Calculated properties

## isolated Al adatom at a close-packed step edge of V(110)
RPBE results
remark: the same calculation in r2SCAN+rVV10 missed its lab check on barriers; the program warned about an electronic state
upper-terrace surface diffusion activation energy, hop mechanism: 0.118 eV
Ehrlich–Schwöbel barrier via hopping (saddle-point energy at the step minus that on the terrace): 0.867 eV
EES (exchange), descent saddle relative to terrace saddle: 0.033 eV

## one adsorbed Hf atom at an A-type step (square, {100}-like step face) on Hf(0001)
r2SCAN+rVV10 results
remark: this method missed its lab check on barriers; the slab's magnetism may be an artefact
upper-terrace surface diffusion activation energy, hop mechanism: 0.059 eV
energy barrier for hops parallel to the step, at its lower edge: 0.697 eV
downhill hopping barrier across the step, from the upper edge: 1.799 eV
Ehrlich–Schwöbel barrier via hopping (saddle-point energy at the step minus that on the terrace): 1.614 eV
activation energy for step descent via the exchange mechanism, starting at the upper edge: 0.727 eV
EES (exchange), descent saddle relative to terrace saddle: 0.542 eV

## one adsorbed gold atom at a step with a triangular microfacet (B type) on the (0001) surface of zinc
r2SCAN+rVV10 results
remark: this method missed its lab check on barriers; the adatom is metastable, as it's lower once it enters or rearranges the surface
upper-terrace surface diffusion activation energy, hop mechanism: 0.033 eV
energy barrier for hops parallel to the step, at its lower edge: 0.369 eV
downhill hopping barrier across the step, from the upper edge: 0.057 eV
Ehrlich–Schwöbel barrier via hopping (saddle-point energy at the step minus that on the terrace): -0.179 eV
activation energy for step descent via the exchange mechanism, starting at the upper edge: 0.029 eV
EES (exchange), descent saddle relative to terrace saddle: -0.207 eV

## one adsorbed niobium atom at a step with a triangular microfacet (B type) on the (111) surface of gold
RPBE results
remark: the same calculation in r2SCAN+rVV10 missed its lab check on barriers
upper-terrace surface diffusion activation energy, hop mechanism: 0.149 eV

## isolated Mg adatom at the A-type step (square microfacet) of Ni(111)
RPBE results
remark: the same calculation in r2SCAN+rVV10 missed its lab check on barriers
upper-terrace surface diffusion activation energy, hop mechanism: 0.031 eV
energy barrier for hops parallel to the step, at its lower edge: 0.158 eV
downhill hopping barrier across the step, from the upper edge: 0.484 eV
Ehrlich–Schwöbel barrier via hopping (saddle-point energy at the step minus that on the terrace): 0.453 eV
activation energy for step descent via the exchange mechanism, starting at the upper edge: 0.744 eV
EES (exchange), descent saddle relative to terrace saddle: 0.714 eV

## isolated Hf adatom at the A-type step (square microfacet) of Pd(111)
r2SCAN+rVV10 results
remark: this method missed its lab check on barriers; the adatom is metastable, as it's lower once it enters or rearranges the surface; the slab's magnetism may be an artefact
upper-terrace surface diffusion activation energy, hop mechanism: 0.062 eV
energy barrier for hops parallel to the step, at its lower edge: 0.618 eV
downhill hopping barrier across the step, from the upper edge: 1.454 eV
Ehrlich–Schwöbel barrier via hopping (saddle-point energy at the step minus that on the terrace): 1.391 eV
activation energy for step descent via the exchange mechanism, starting at the upper edge: 0.236 eV
EES (exchange), descent saddle relative to terrace saddle: 0.174 eV

## isolated Fe adatom at a close-packed step edge of Ta(110)
DFT-PBEsol results
remark: the same calculation in r2SCAN+rVV10 missed its lab check on barriers
upper-terrace surface diffusion activation energy, hop mechanism: 0.520 eV
energy barrier for hops parallel to the step, at its lower edge: 0.496 eV
Ehrlich–Schwöbel barrier via hopping (saddle-point energy at the step minus that on the terrace): 0.893 eV
activation energy for step descent via the exchange mechanism, starting at the upper edge: 0.496 eV
EES (exchange), descent saddle relative to terrace saddle: -0.072 eV

## isolated Pd adatom at a close-packed step edge of Al(100)
DFT-PBEsol results
remark: the same calculation in r2SCAN+rVV10 missed its lab check on barriers
upper-terrace surface diffusion activation energy, hop mechanism: 1.229 eV
energy barrier for hops parallel to the step, at its lower edge: 0.616 eV
downhill hopping barrier across the step, from the upper edge: 1.422 eV
Ehrlich–Schwöbel barrier via hopping (saddle-point energy at the step minus that on the terrace): 0.251 eV
activation energy for step descent via the exchange mechanism, starting at the upper edge: 0.322 eV
EES (exchange), descent saddle relative to terrace saddle: -0.849 eV

## isolated Mo adatom at a close-packed step edge of Ag(100)
DFT-PBEsol results
remark: the same calculation in r2SCAN+rVV10 missed its lab check on barriers; the adatom is metastable, as it's lower once it enters or rearranges the surface
upper-terrace surface diffusion activation energy, hop mechanism: 0.603 eV
energy barrier for hops parallel to the step, at its lower edge: 0.391 eV
downhill hopping barrier across the step, from the upper edge: 0.900 eV
Ehrlich–Schwöbel barrier via hopping (saddle-point energy at the step minus that on the terrace): 0.345 eV
activation energy for step descent via the exchange mechanism, starting at the upper edge: 0.398 eV
EES (exchange), descent saddle relative to terrace saddle: -0.157 eV

## isolated In adatom at the A-type step (square microfacet) of Ru(0001)
DFT-PBEsol results
remark: the same calculation in r2SCAN+rVV10 missed its lab check on barriers
upper-terrace surface diffusion activation energy, hop mechanism: 0.091 eV
energy barrier for hops parallel to the step, at its lower edge: 0.402 eV
downhill hopping barrier across the step, from the upper edge: 0.159 eV
Ehrlich–Schwöbel barrier via hopping (saddle-point energy at the step minus that on the terrace): 0.273 eV

## isolated Co adatom at the A-type step (square microfacet) of Rh(111)
RPBE results
remark: the same calculation in r2SCAN+rVV10 missed its lab check on barriers
upper-terrace surface diffusion activation energy, hop mechanism: 0.177 eV
energy barrier for hops parallel to the step, at its lower edge: 0.608 eV
downhill hopping barrier across the step, from the upper edge: 0.441 eV
Ehrlich–Schwöbel barrier via hopping (saddle-point energy at the step minus that on the terrace): 0.358 eV
activation energy for step descent via the exchange mechanism, starting at the upper edge: 0.437 eV
EES (exchange), descent saddle relative to terrace saddle: 0.354 eV

## a single Pd adatom at a close-packed step of Nb(110)
DFT-PBEsol results
remark: the same calculation in r2SCAN+rVV10 missed its lab check on barriers
upper-terrace surface diffusion activation energy, hop mechanism: 0.457 eV
energy barrier for hops parallel to the step, at its lower edge: 0.460 eV
downhill hopping barrier across the step, from the upper edge: 1.033 eV
Ehrlich–Schwöbel barrier via hopping (saddle-point energy at the step minus that on the terrace): 0.717 eV
activation energy for step descent via the exchange mechanism, starting at the upper edge: 0.797 eV
EES (exchange), descent saddle relative to terrace saddle: 0.481 eV

## isolated Ta adatom at the A-type step (square microfacet) of Ti(0001)
DFT-PBEsol results
remark: the same calculation in r2SCAN+rVV10 missed its lab check on barriers; the adatom is metastable, as it's lower once it enters or rearranges the surface; it may sink or react before it hops; the program warned about an electronic state
upper-terrace surface diffusion activation energy, hop mechanism: 0.041 eV
energy barrier for hops parallel to the step, at its lower edge: 0.393 eV
Ehrlich–Schwöbel barrier via hopping (saddle-point energy at the step minus that on the terrace): 1.683 eV
activation energy for step descent via the exchange mechanism, starting at the upper edge: 0.193 eV
EES (exchange), descent saddle relative to terrace saddle: 0.007 eV

## a single Cr adatom at an A step (with a square microfacet) of Ir(111)
DFT-PBEsol results
remark: the same calculation in r2SCAN+rVV10 missed its lab check on barriers
upper-terrace surface diffusion activation energy, hop mechanism: 0.239 eV
energy barrier for hops parallel to the step, at its lower edge: 0.764 eV
downhill hopping barrier across the step, from the upper edge: 0.472 eV
Ehrlich–Schwöbel barrier via hopping (saddle-point energy at the step minus that on the terrace): 0.203 eV
activation energy for step descent via the exchange mechanism, starting at the upper edge: 0.795 eV
EES (exchange), descent saddle relative to terrace saddle: 0.525 eV

## isolated Fe adatom at a close-packed step edge of Pt(100)
DFT-PBEsol results
remark: the same calculation in r2SCAN+rVV10 missed its lab check on barriers
upper-terrace surface diffusion activation energy, hop mechanism: 1.226 eV
energy barrier for hops parallel to the step, at its lower edge: 0.863 eV
downhill hopping barrier across the step, from the upper edge: 1.279 eV
Ehrlich–Schwöbel barrier via hopping (saddle-point energy at the step minus that on the terrace): 0.193 eV
activation energy for step descent via the exchange mechanism, starting at the upper edge: 0.850 eV
EES (exchange), descent saddle relative to terrace saddle: -0.236 eV